{"formula": "InGaZnO₄ quenched into the amorphous state at 3 K ps⁻¹", "case": "O atom (bonded to 3 In and 1 Ga; 3.98 Å from the defect) at an O vacancy (charge +2; the missing O was bonded to 3 In; nearest metals In at 1.9 Å, In at 2.3 Å, In at 2.3 Å, Ga at 3.0 Å and Ga at 3.5 Å)", "xc": "LAK on r2SCAN geometries", "remark": "such values missed their lab check; a learned potential made the glass; the sign means little, as η is near 1", "¹⁷O quadrupolar coupling constant C_Q [MHz]": -1.82}